CrMg2Pd8 [C2/m]
functional: r2SCAN meta-GGA
occupation n_3d per Cr atom: 4.8
normalized first moment of the occupied Cr 3d projected density of states about E_F: -1.65 eV
occupation n_4d per Pd atom: 9.4
normalized first moment of the occupied Pd 4d projected density of states about E_F: -2.59 eV